Relaxed structures from a DFT study of these cases:
- (1-ethyl-1,4-cyclohexadiene)(ethylbenzene)ruthenium adsorbed on 4H-SiC(0001), with one H on each top Si atom
- the reaction Ru(PhEt)(Et-chd) → Ru(PhEt)* + Et-chd (Ru(PhEt)(Et-chd) = (1-ethyl-1,4-cyclohexadiene)(ethylbenzene)ruthenium) on 4H-SiC(0001), with one H on each top Si atom
- the reaction Si-H* + Ru(PhEt)(Et-chd) → Si-Ru(Et-chd)(PhEt·H)* (Ru(PhEt)(Et-chd) = (1-ethyl-1,4-cyclohexadiene)(ethylbenzene)ruthenium) on 4H-SiC(0001), with one H on each top Si atom
- the reaction Si-H* + Ru(PhEt)(Et-chd) → Si-Ru(PhEt)(Et-chd·H)* (Ru(PhEt)(Et-chd) = (1-ethyl-1,4-cyclohexadiene)(ethylbenzene)ruthenium) on 4H-SiC(0001), with one H on each top Si atom

They can include metastable forms and reference structures, such as a clean host or a free molecule. Learned potentials proposed many of the starting structures, and made any amorphous part.

A slab (C64H46RuSi48), relaxed in r2SCAN+rVV10 with the first 36 atoms held:
159
Lattice="10.6518 0 0 -5.3259 9.2248 0 0 0 32.5" pbc="T T F"
H 0 0 6
H 5.326 0 6
H 2.663 1.537 6
H 7.989 1.537 6
H 0 3.075 6
H 5.326 3.075 6
H -2.663 4.612 6
H 2.663 4.612 6
H 0 6.15 6
H 5.326 6.15 6
H -2.663 7.687 6
H 2.663 7.687 6
C 0 0 7.098
C 5.326 0 7.098
C 2.663 1.537 7.098
C 7.989 1.537 7.098
C 0 3.075 7.098
C 5.326 3.075 7.098
C -2.663 4.612 7.098
C 2.663 4.612 7.098
C 0 6.15 7.098
C 5.326 6.15 7.098
C -2.663 7.687 7.098
C 2.663 7.687 7.098
Si 3.551 0 7.729
Si 8.876 0 7.729
Si 0.888 1.537 7.729
Si 6.214 1.537 7.729
Si -1.775 3.075 7.729
Si 3.551 3.075 7.729
Si 0.888 4.612 7.729
Si 6.214 4.612 7.729
Si -1.775 6.15 7.729
Si 3.551 6.15 7.729
Si -4.438 7.687 7.729
Si 0.888 7.687 7.729
C 3.551 0 9.617
C 8.877 0 9.617
C 0.888 1.538 9.617
C 6.214 1.537 9.617
C -1.775 3.074 9.617
C 3.551 3.075 9.618
C 0.888 4.612 9.617
C 6.214 4.612 9.617
C -1.775 6.15 9.617
C 3.551 6.15 9.617
C -4.438 7.687 9.617
C 0.887 7.687 9.617
Si 0.001 0 10.245
Si 5.326 0 10.246
Si 2.663 1.538 10.246
Si 7.989 1.537 10.246
Si 0 3.075 10.246
Si 5.327 3.075 10.246
Si -2.663 4.611 10.246
Si 2.663 4.613 10.247
Si 0 6.149 10.247
Si 5.326 6.149 10.245
Si -2.663 7.688 10.245
Si 2.662 7.687 10.245
C 0.002 0 12.128
C 5.326 0 12.129
C 2.663 1.538 12.13
C 7.989 1.536 12.13
C 0 3.075 12.129
C 5.327 3.075 12.131
C 2.663 4.613 12.131
C 7.989 4.61 12.129
C -0.001 6.149 12.131
C 5.326 6.149 12.129
C -2.663 7.688 12.129
C 2.661 7.686 12.128
Si 1.776 0 12.763
Si 7.101 -0.001 12.766
Si -0.888 1.538 12.762
Si 4.439 1.537 12.764
Si 1.776 3.075 12.766
Si 7.102 3.074 12.765
Si -0.888 4.612 12.765
Si 4.438 4.611 12.766
Si -3.549 6.149 12.76
Si 1.775 6.15 12.766
Si -0.888 7.687 12.764
Si 4.437 7.688 12.758
C 7.1 0 14.66
C -0.888 1.539 14.653
C 4.438 1.535 14.655
C 1.775 3.074 14.658
C 7.102 3.075 14.658
C -0.887 4.612 14.659
C 4.436 4.606 14.665
C -3.543 6.149 14.653
C 1.776 6.15 14.659
C -0.887 7.687 14.656
C 4.433 7.694 14.652
C -3.551 9.224 14.658
Si 5.325 0 15.273
Si 10.649 0.002 15.265
Si 2.664 1.538 15.273
Si 7.99 1.538 15.274
Si 0 3.074 15.274
Si 5.328 3.069 15.28
Si -2.662 4.612 15.277
Si 2.66 4.612 15.281
Si 0 6.15 15.274
Si 5.328 6.154 15.261
Si -2.661 7.686 15.272
Si 2.662 7.688 15.278
H 5.32 -0.001 16.766
H 10.634 0.003 16.752
H 2.666 1.538 16.765
H 7.995 1.539 16.767
H 5.333 3.043 16.767
H -0.001 3.068 16.766
H -2.66 4.619 16.767
H 2.647 4.612 16.77
H -0.003 6.153 16.766
H -2.66 7.674 16.762
H 2.668 7.69 16.769
H 5.361 5.318 17.918
H -3.855 9.029 18.314
H 4.172 4.278 18.7
H 7.009 3.951 18.819
H 9.753 0.064 18.882
C 5.046 4.921 18.893
H -1.7 7.965 18.979
H 3.909 6.72 19.421
C -3.665 8.812 19.358
C 6.189 4.091 19.528
H -0.436 1.563 19.65
C -2.441 8.196 19.735
C 10.016 0.503 19.85
H 5.827 3.083 19.779
C 4.68 6.06 19.827
H 7.937 0.787 20.345
C -4.678 9.088 20.308
Ru 6.508 6.908 20.423
C 8.837 0.376 20.803
C 6.699 4.764 20.784
H 7.673 4.443 21.15
C -2.171 7.93 21.096
H 3.321 8.555 21.051
H 3.784 4.536 21.185
C 4.372 5.475 21.209
H -1.232 7.484 21.395
H 9.006 0.921 21.734
C 5.79 5.305 21.718
C -4.438 8.723 21.66
H 3.834 6.185 21.845
C -3.184 8.164 22.041
H 5.453 8.885 22.411
H -3.026 7.882 23.075
C 6.071 5.321 23.191
H 5.969 3.166 23.438
H 7.151 5.384 23.361
H 4.436 3.989 23.725
H 5.618 6.207 23.651
C 5.516 4.063 23.866
H 5.716 4.068 24.939

A slab (C64H46RuSi48), relaxed in r2SCAN+rVV10 with the first 36 atoms held:
159
Lattice="10.6518 0 0 -5.3259 9.2248 0 0 0 32.5" pbc="T T F"
H 0 0 6
H 5.326 0 6
H 2.663 1.537 6
H 7.989 1.537 6
H 0 3.075 6
H 5.326 3.075 6
H -2.663 4.612 6
H 2.663 4.612 6
H 0 6.15 6
H 5.326 6.15 6
H -2.663 7.687 6
H 2.663 7.687 6
C 0 0 7.098
C 5.326 0 7.098
C 2.663 1.537 7.098
C 7.989 1.537 7.098
C 0 3.075 7.098
C 5.326 3.075 7.098
C -2.663 4.612 7.098
C 2.663 4.612 7.098
C 0 6.15 7.098
C 5.326 6.15 7.098
C -2.663 7.687 7.098
C 2.663 7.687 7.098
Si 3.551 0 7.729
Si 8.876 0 7.729
Si 0.888 1.537 7.729
Si 6.214 1.537 7.729
Si -1.775 3.075 7.729
Si 3.551 3.075 7.729
Si 0.888 4.612 7.729
Si 6.214 4.612 7.729
Si -1.775 6.15 7.729
Si 3.551 6.15 7.729
Si -4.438 7.687 7.729
Si 0.888 7.687 7.729
C 8.876 0.001 9.615
C 0.886 1.534 9.616
C 6.212 1.543 9.616
C -1.778 3.079 9.615
C 3.551 3.074 9.617
C 0.894 4.611 9.615
C 6.212 4.615 9.622
C -1.775 6.15 9.616
C 3.555 6.15 9.621
C 0.892 7.688 9.615
C 6.211 7.684 9.621
C -1.776 9.219 9.615
Si 5.327 0.002 10.235
Si 2.664 1.533 10.237
Si 7.988 1.54 10.24
Si -0.002 3.075 10.236
Si 0.003 6.147 10.235
Si 2.669 7.688 10.248
Si 5.323 9.22 10.25
Si 5.323 3.081 10.254
Si -2.666 4.618 10.251
Si 2.671 4.613 10.251
Si 5.326 6.148 10.264
Si -2.668 7.682 10.25
C 5.329 0.004 12.111
C 2.664 1.532 12.113
C 7.988 1.54 12.119
C -0.004 3.075 12.112
C 5.323 3.085 12.144
C -2.668 4.62 12.139
C 2.674 4.613 12.141
C 0.003 6.146 12.11
C -2.669 7.679 12.138
C 2.672 7.689 12.134
C 5.322 9.217 12.136
C 5.325 6.148 12.158
Si 7.103 0.003 12.749
Si 9.762 1.537 12.749
Si 1.772 3.067 12.733
Si 1.776 6.155 12.749
Si -0.879 7.686 12.73
Si 1.773 0 12.755
Si 4.438 1.538 12.751
Si 7.103 3.077 12.759
Si -0.888 4.613 12.75
Si 4.447 4.625 12.825
Si 7.085 6.148 12.815
Si 4.446 7.675 12.808
C 1.773 0.001 14.648
C 7.098 0.009 14.638
C 4.436 1.532 14.64
C 9.758 1.543 14.636
C 1.763 3.054 14.604
C 7.106 3.077 14.642
C -0.882 4.612 14.643
C 1.773 6.159 14.634
C -0.865 7.687 14.598
C 7.087 6.151 14.737
C 4.443 7.679 14.715
C 4.441 4.624 14.759
Si 2.661 1.54 15.24
Si 0.001 3.071 15.241
Si 2.622 4.595 15.22
Si 0 6.155 15.234
Si -2.629 7.696 15.216
Si -0.001 9.219 15.239
Si 10.644 0.01 15.264
Si 7.988 1.541 15.251
Si 5.339 3.056 15.275
Si -2.655 4.604 15.276
Si 2.657 7.699 15.258
Si 5.321 6.175 15.603
H -0.015 0.088 16.748
H 7.99 1.538 16.744
H 2.657 1.571 16.74
H 0.023 3.065 16.738
H 2.355 4.508 16.662
H -0.017 6.173 16.73
H 2.579 7.737 16.747
H -2.415 7.8 16.659
H -0.015 9.197 16.735
H 5.442 2.917 16.751
H -2.602 4.506 16.764
H 4.056 4.173 17.407
H 2.371 5.658 17.895
H -2.401 6.352 17.926
H -3.276 8.701 17.963
C 4.179 4.601 18.39
Ru 5.308 6.357 18.364
H 3.535 6.748 18.426
H 0.499 1.045 18.621
C -3.175 6.628 18.625
H 1.069 7.6 18.594
C -3.675 7.964 18.644
H 8.77 0.13 18.725
C 3.144 5.635 18.672
H 4.734 2.599 18.885
H 8.966 1.74 19.419
H 2.336 2.701 19.354
C 4.351 3.483 19.404
H -0.063 6.508 19.391
C 0.101 0.531 19.499
C 9.238 0.69 19.538
H 7.392 4.661 19.536
C 6.998 5.67 19.543
C -4.723 8.34 19.484
C 0.669 7.302 19.564
C 2.483 5.599 20.016
H 0.145 8.164 19.982
C 3.014 3.165 20.083
H 5.075 3.715 20.185
H 0.542 1.033 20.371
C 5.414 7.34 20.362
H 8.814 0.346 20.483
C 5.981 6.057 20.453
C 1.775 6.825 20.51
C 2.388 4.413 20.63
H 2.489 7.645 20.635
H 3.156 2.426 20.878
H 4.567 7.571 20.997
H 5.562 5.352 21.157
H 1.803 4.343 21.544
H 1.355 6.616 21.498

A slab (C56H34RuSi48), relaxed in r2SCAN+rVV10 with the first 36 atoms held:
139
Lattice="10.6518 0 0 -5.3259 9.2248 0 0 0 32.5" pbc="T T F"
H 0 0 6
H 5.326 0 6
H 2.663 1.537 6
H 7.989 1.537 6
H 0 3.075 6
H 5.326 3.075 6
H -2.663 4.612 6
H 2.663 4.612 6
H 0 6.15 6
H 5.326 6.15 6
H -2.663 7.687 6
H 2.663 7.687 6
C 0 0 7.098
C 5.326 0 7.098
C 2.663 1.537 7.098
C 7.989 1.537 7.098
C 0 3.075 7.098
C 5.326 3.075 7.098
C -2.663 4.612 7.098
C 2.663 4.612 7.098
C 0 6.15 7.098
C 5.326 6.15 7.098
C -2.663 7.687 7.098
C 2.663 7.687 7.098
Si 3.551 0 7.729
Si 8.876 0 7.729
Si 0.888 1.537 7.729
Si 6.214 1.537 7.729
Si -1.775 3.075 7.729
Si 3.551 3.075 7.729
Si 0.888 4.612 7.729
Si 6.214 4.612 7.729
Si -1.775 6.15 7.729
Si 3.551 6.15 7.729
Si -4.438 7.687 7.729
Si 0.888 7.687 7.729
C 3.547 0 9.62
C 0.885 1.539 9.617
C 6.216 1.533 9.611
C -1.774 3.079 9.622
C 3.551 3.074 9.615
C 0.887 4.612 9.617
C 6.215 4.613 9.616
C 3.552 6.149 9.617
C -1.775 6.151 9.62
C -4.437 7.688 9.617
C 0.888 7.684 9.615
C 3.552 9.224 9.617
Si 0.001 0 10.247
Si 2.658 1.54 10.246
Si 7.991 1.538 10.242
Si 5.33 3.07 10.235
Si 2.662 4.612 10.244
Si 0.001 6.149 10.248
Si 5.329 6.151 10.246
Si 2.664 7.685 10.245
Si -0.001 9.22 10.239
Si 0.003 3.076 10.252
Si -2.664 4.617 10.253
Si -2.666 7.685 10.254
C 0.002 -0.001 12.129
C 2.655 1.543 12.132
C 7.993 1.539 12.123
C 0.006 3.078 12.143
C 5.333 3.064 12.108
C -2.667 4.621 12.143
C 2.664 4.613 12.126
C 0.003 6.147 12.135
C 5.326 6.151 12.126
C -2.668 7.683 12.145
C 2.663 7.687 12.128
C -0.002 9.216 12.117
Si 7.099 0.003 12.749
Si 4.435 1.529 12.737
Si 4.45 4.604 12.736
Si 1.775 0.001 12.767
Si -0.884 1.537 12.763
Si 1.783 3.086 12.783
Si 7.104 3.075 12.756
Si -0.89 4.614 12.772
Si 1.781 6.149 12.765
Si 7.082 6.151 12.803
Si -0.89 7.682 12.766
Si 4.44 7.685 12.77
C 7.092 0.012 14.633
C 4.427 1.512 14.61
C 7.106 3.074 14.648
C 4.465 4.578 14.592
C 1.775 0.004 14.662
C -0.882 1.543 14.656
C 1.793 3.101 14.716
C -0.89 4.616 14.665
C 1.789 6.152 14.67
C 7.061 6.153 14.721
C -0.889 7.676 14.662
C 4.433 7.694 14.652
Si 5.322 -0.001 15.249
Si 5.323 3.032 15.228
Si 2.676 1.532 15.272
Si 7.987 1.539 15.254
Si -0.004 3.082 15.286
Si 7.979 4.614 15.285
Si 2.745 4.651 15.253
Si 0.007 6.146 15.275
Si -2.672 7.685 15.286
Si 2.664 7.71 15.26
Si 5.321 9.221 15.26
Si 5.246 6.126 15.413
H 5.317 0.024 16.74
H 7.978 1.537 16.748
H 5.317 2.847 16.703
H 2.601 7.745 16.738
H 0.003 0.03 16.75
H 2.715 1.509 16.766
H -0.031 3.074 16.78
H -2.622 4.566 16.777
H 2.966 4.728 16.821
H 0.012 6.145 16.772
H -2.646 7.724 16.782
H 5.621 4.81 16.875
Ru 4.494 5.636 17.619
H 3.479 9.179 18.176
H 1.207 8.087 18.55
H 5.821 8.093 18.577
H 7.02 5.937 18.921
C 5.262 7.219 18.889
C 5.955 5.993 19.108
C 3.214 8.69 19.118
H 6.648 0.492 19.197
C 3.868 7.339 19.161
C 1.706 8.701 19.302
C 3.18 6.155 19.477
C 5.243 4.838 19.557
H 2.102 6.177 19.57
H 5.763 3.902 19.712
C 3.856 4.919 19.71
H 9.008 0.076 19.901
H 3.282 4.035 19.955
H 1.418 8.331 20.289

A slab (C56H34RuSi48), relaxed in r2SCAN+rVV10 with the first 36 atoms held:
139
Lattice="10.6518 0 0 -5.3259 9.2248 0 0 0 32.5" pbc="T T F"
H 0 0 6
H 5.326 0 6
H 2.663 1.537 6
H 7.989 1.537 6
H 0 3.075 6
H 5.326 3.075 6
H -2.663 4.612 6
H 2.663 4.612 6
H 0 6.15 6
H 5.326 6.15 6
H -2.663 7.687 6
H 2.663 7.687 6
C 0 0 7.098
C 5.326 0 7.098
C 2.663 1.537 7.098
C 7.989 1.537 7.098
C 0 3.075 7.098
C 5.326 3.075 7.098
C -2.663 4.612 7.098
C 2.663 4.612 7.098
C 0 6.15 7.098
C 5.326 6.15 7.098
C -2.663 7.687 7.098
C 2.663 7.687 7.098
Si 3.551 0 7.729
Si 8.876 0 7.729
Si 0.888 1.537 7.729
Si 6.214 1.537 7.729
Si -1.775 3.075 7.729
Si 3.551 3.075 7.729
Si 0.888 4.612 7.729
Si 6.214 4.612 7.729
Si -1.775 6.15 7.729
Si 3.551 6.15 7.729
Si -4.438 7.687 7.729
Si 0.888 7.687 7.729
C 3.547 0.001 9.621
C 0.887 1.537 9.62
C 6.216 1.533 9.611
C -1.773 3.078 9.62
C 3.55 3.074 9.616
C 0.887 4.612 9.617
C 6.215 4.612 9.616
C 3.551 6.148 9.617
C -1.775 6.153 9.617
C -4.438 7.687 9.617
C 0.888 7.686 9.617
C 3.553 9.223 9.614
Si 7.993 1.537 10.238
Si 5.328 3.069 10.236
Si -2.662 4.618 10.246
Si 2.66 4.611 10.247
Si 0.001 6.149 10.247
Si 5.327 6.15 10.244
Si 2.665 7.686 10.245
Si -5.326 9.223 10.248
Si -0.002 9.223 10.242
Si 2.66 1.542 10.254
Si 0.004 3.076 10.254
Si -2.665 7.686 10.251
C 2.658 1.546 12.143
C 7.997 1.536 12.115
C 0.007 3.077 12.144
C 5.333 3.063 12.109
C -2.663 4.622 12.132
C 2.661 4.614 12.128
C 0.001 6.148 12.13
C 5.325 6.149 12.127
C -2.668 7.684 12.142
C 2.664 7.688 12.128
C -0.004 9.222 12.122
C 5.327 9.221 12.135
Si 7.099 0.005 12.745
Si 7.111 3.073 12.739
Si 4.441 4.597 12.735
Si 1.775 0.003 12.771
Si -0.883 1.537 12.764
Si 4.437 1.535 12.759
Si 1.784 3.093 12.803
Si -0.887 4.614 12.767
Si 1.777 6.15 12.772
Si 7.088 6.149 12.782
Si -0.888 7.684 12.763
Si 4.436 7.682 12.766
C 7.094 0.017 14.623
C 7.129 3.072 14.614
C 4.456 4.569 14.591
C 1.775 0.004 14.663
C -0.878 1.532 14.659
C 4.437 1.531 14.653
C 1.793 3.112 14.721
C -0.889 4.615 14.662
C 7.071 6.148 14.714
C 1.774 6.163 14.658
C -0.894 7.684 14.655
C 4.431 7.675 14.674
Si 7.991 1.538 15.249
Si 5.364 3.055 15.234
Si 5.329 -0.001 15.256
Si 2.666 1.546 15.287
Si 0.006 3.08 15.283
Si 7.988 4.599 15.272
Si 5.254 6.094 15.252
Si 0.006 6.152 15.263
Si -2.665 7.695 15.282
Si 2.642 7.71 15.26
Si 5.328 9.219 15.273
Si 2.728 4.67 15.408
H 7.973 1.539 16.742
H 5.524 2.978 16.708
H 2.629 7.854 16.732
H -0.001 0 16.767
H 2.672 1.473 16.779
H -0.046 3.069 16.778
H 7.988 4.558 16.767
H 5.089 5.919 16.819
H -0.032 6.158 16.755
H -2.64 7.715 16.775
H 0.024 9.214 16.751
H 3.617 3.665 16.907
Ru 3.512 5.097 17.608
H 1.346 7.055 18.41
H 6.125 7.618 18.406
H 0.777 4.607 18.506
C 1.745 4.958 18.836
C 2.07 6.341 18.779
H 3.615 7.812 19.054
C 3.351 6.77 19.174
H 2.496 2.973 19.285
C 2.723 4.032 19.291
C 6.18 7.617 19.495
C 3.997 4.479 19.742
C 4.327 5.846 19.654
H 6.41 5.498 19.797
H -3.434 7.799 19.775
H 5.589 8.457 19.862
H 4.735 3.767 20.088
C 5.707 6.29 20.069
H 5.72 6.341 21.165

A slab (C56H34RuSi48), relaxed in r2SCAN+rVV10 with the first 36 atoms held:
139
Lattice="10.6518 0 0 -5.3259 9.2248 0 0 0 32.5" pbc="T T F"
H 0 0 6
H 5.326 0 6
H 2.663 1.537 6
H 7.989 1.537 6
H 0 3.075 6
H 5.326 3.075 6
H -2.663 4.612 6
H 2.663 4.612 6
H 0 6.15 6
H 5.326 6.15 6
H -2.663 7.687 6
H 2.663 7.687 6
C 0 0 7.098
C 5.326 0 7.098
C 2.663 1.537 7.098
C 7.989 1.537 7.098
C 0 3.075 7.098
C 5.326 3.075 7.098
C -2.663 4.612 7.098
C 2.663 4.612 7.098
C 0 6.15 7.098
C 5.326 6.15 7.098
C -2.663 7.687 7.098
C 2.663 7.687 7.098
Si 3.551 0 7.729
Si 8.877 0 7.729
Si 0.888 1.537 7.729
Si 6.214 1.537 7.729
Si -1.775 3.075 7.729
Si 3.551 3.075 7.729
Si 0.888 4.612 7.729
Si 6.213 4.612 7.729
Si -1.775 6.15 7.729
Si 3.551 6.15 7.729
Si -4.438 7.687 7.729
Si 0.888 7.687 7.729
C 3.551 0 9.617
C 0.89 1.536 9.614
C 6.209 1.539 9.621
C -1.773 3.071 9.611
C 3.549 3.075 9.62
C 0.89 4.616 9.619
C 6.212 4.612 9.616
C -1.775 6.15 9.615
C 3.55 6.15 9.617
C -4.438 7.686 9.617
C 0.888 7.69 9.616
C 3.551 9.223 9.616
Si 2.663 1.536 10.248
Si 7.987 1.536 10.241
Si 0.004 3.074 10.237
Si 7.991 4.607 10.235
Si 5.323 6.149 10.247
Si 0 6.156 10.246
Si -2.662 7.688 10.244
Si 2.663 7.687 10.247
Si -5.325 9.223 10.245
Si 5.322 3.079 10.253
Si 2.667 4.614 10.254
Si -0.002 9.224 10.251
C 0.001 0.001 12.128
C 2.663 1.534 12.135
C 7.984 1.534 12.121
C 0.009 3.075 12.114
C 5.32 3.084 12.143
C -2.657 4.601 12.108
C 2.67 4.615 12.145
C -0.001 6.16 12.131
C 5.324 6.152 12.127
C -2.665 7.687 12.127
C 2.663 7.686 12.13
C -0.005 9.222 12.142
Si -0.891 1.544 12.743
Si -0.879 4.611 12.739
Si 7.103 6.134 12.736
Si 4.437 1.541 12.77
Si 1.78 3.074 12.765
Si 7.1 3.072 12.757
Si 4.447 4.632 12.804
Si 1.775 6.151 12.767
Si -0.9 7.687 12.781
Si 4.44 7.687 12.772
Si -3.553 9.22 12.767
Si 1.774 9.222 12.763
C -0.896 1.557 14.619
C -0.861 4.61 14.613
C 7.119 6.107 14.592
C 4.436 1.542 14.661
C 1.785 3.069 14.662
C 7.1 3.069 14.65
C 4.456 4.653 14.724
C 1.773 6.152 14.66
C -0.917 7.686 14.712
C 4.436 7.7 14.658
C -3.559 9.213 14.675
C 1.768 9.222 14.657
Si 0.001 3.076 15.248
Si -2.626 4.593 15.232
Si 5.322 0.008 15.284
Si 10.628 0.024 15.257
Si 2.665 1.53 15.275
Si 7.992 1.538 15.255
Si 5.329 3.084 15.281
Si 2.668 4.618 15.284
Si -0.001 6.137 15.272
Si -2.733 7.632 15.253
Si 2.667 7.687 15.262
Si 5.393 6.212 15.413
H -0.052 0.174 16.726
H 8.014 1.53 16.75
H -0.02 3.075 16.742
H -2.47 4.516 16.706
H 5.338 0.03 16.779
H 2.67 1.529 16.772
H 5.337 3.007 16.77
H 2.616 4.61 16.779
H -0.001 6.095 16.765
H -2.873 7.454 16.818
H 2.628 7.684 16.755
H 6.274 5.221 16.927
Ru 6.202 6.668 17.611
H 3.933 8.505 18.372
H 7.029 3.407 18.563
H 3.547 6.041 18.623
H 4.518 3.863 18.775
C 4.72 7.87 18.756
H 0.849 0.238 18.928
C 4.501 6.471 18.905
C -4.68 8.413 19.094
C 5.533 5.61 19.39
H 6.133 2.179 19.458
C 6.453 3.222 19.472
C 5.243 4.142 19.545
C -3.65 7.556 19.562
H -2.663 7.967 19.737
C 6.789 6.179 19.753
H -3.057 5.55 20.103
H 7.117 3.35 20.329
H 4.731 4.007 20.506

A slab (C56H34RuSi48), relaxed in r2SCAN+rVV10 with the first 36 atoms held:
139
Lattice="10.6518 0 0 -5.3259 9.2248 0 0 0 32.5" pbc="T T F"
H 0 0 6
H 5.326 0 6
H 2.663 1.537 6
H 7.989 1.537 6
H 0 3.075 6
H 5.326 3.075 6
H -2.663 4.612 6
H 2.663 4.612 6
H 0 6.15 6
H 5.326 6.15 6
H -2.663 7.687 6
H 2.663 7.687 6
C 0 0 7.098
C 5.326 0 7.098
C 2.663 1.537 7.098
C 7.989 1.537 7.098
C 0 3.075 7.098
C 5.326 3.075 7.098
C -2.663 4.612 7.098
C 2.663 4.612 7.098
C 0 6.15 7.098
C 5.326 6.15 7.098
C -2.663 7.687 7.098
C 2.663 7.687 7.098
Si 3.551 0 7.729
Si 8.876 0 7.729
Si 0.888 1.537 7.729
Si 6.214 1.537 7.729
Si -1.775 3.075 7.729
Si 3.551 3.075 7.729
Si 0.888 4.612 7.729
Si 6.214 4.612 7.729
Si -1.775 6.15 7.729
Si 3.551 6.15 7.729
Si -4.438 7.687 7.729
Si 0.888 7.687 7.729
C 3.551 0 9.617
C 0.89 1.535 9.614
C 6.209 1.539 9.621
C -1.772 3.071 9.611
C 3.549 3.075 9.62
C 0.89 4.616 9.62
C 6.213 4.612 9.616
C -1.774 6.15 9.616
C 3.55 6.149 9.617
C -4.438 7.686 9.617
C 0.888 7.69 9.617
C 3.551 9.223 9.617
Si 2.663 1.536 10.248
Si 7.987 1.536 10.241
Si 0.005 3.074 10.238
Si 7.991 4.606 10.235
Si 5.323 6.149 10.247
Si 0 6.156 10.246
Si -2.662 7.688 10.244
Si 2.663 7.687 10.247
Si -5.324 9.223 10.245
Si 5.322 3.079 10.254
Si 2.667 4.613 10.254
Si -0.002 9.223 10.251
C 0.001 0.001 12.128
C 2.663 1.533 12.135
C 7.984 1.534 12.121
C 0.009 3.074 12.114
C 5.32 3.083 12.144
C -2.657 4.6 12.108
C 2.67 4.614 12.145
C 0 6.16 12.132
C 5.324 6.152 12.128
C -2.664 7.686 12.127
C 2.663 7.685 12.13
C -0.005 9.222 12.142
Si -0.89 1.543 12.743
Si -0.878 4.611 12.739
Si 7.103 6.134 12.737
Si 4.438 1.54 12.77
Si 1.78 3.074 12.765
Si 7.1 3.072 12.757
Si 4.447 4.632 12.805
Si 1.775 6.151 12.767
Si -0.9 7.687 12.782
Si 4.44 7.687 12.773
Si -3.553 9.22 12.767
Si 1.774 9.222 12.763
C -0.896 1.556 14.62
C -0.861 4.61 14.614
C 7.118 6.107 14.593
C 4.437 1.542 14.661
C 1.785 3.069 14.662
C 7.1 3.068 14.651
C 4.457 4.652 14.724
C 1.773 6.151 14.661
C -0.917 7.686 14.713
C 4.436 7.7 14.658
C -3.559 9.213 14.675
C 1.768 9.222 14.658
Si 0.001 3.076 15.248
Si -2.626 4.592 15.232
Si 5.322 0.008 15.284
Si 10.628 0.024 15.256
Si 2.665 1.53 15.275
Si 7.992 1.537 15.255
Si 5.329 3.084 15.281
Si 2.668 4.618 15.284
Si -0.001 6.137 15.272
Si -2.734 7.632 15.254
Si 2.668 7.687 15.263
Si 5.393 6.212 15.414
H -0.048 0.174 16.725
H 8.014 1.529 16.75
H -0.02 3.075 16.742
H -2.469 4.514 16.706
H 5.338 0.03 16.779
H 2.67 1.529 16.772
H 5.337 3.006 16.77
H 2.616 4.609 16.779
H 0 6.094 16.766
H -2.878 7.457 16.82
H 2.628 7.684 16.755
H 6.284 5.222 16.934
Ru 6.196 6.669 17.613
H 3.938 8.529 18.37
H 7 3.407 18.575
H 3.527 6.067 18.608
H 4.486 3.876 18.747
C 4.717 7.884 18.756
H 0.861 0.236 18.939
C 4.484 6.487 18.895
C -4.679 8.413 19.1
H 6.08 2.179 19.443
C 5.505 5.614 19.381
C 6.406 3.22 19.471
C 5.201 4.148 19.528
C -3.66 7.545 19.574
C 6.765 6.17 19.756
H -2.671 7.946 19.759
H -3.09 5.531 20.109
H 7.054 3.337 20.342
H 4.674 4.014 20.481
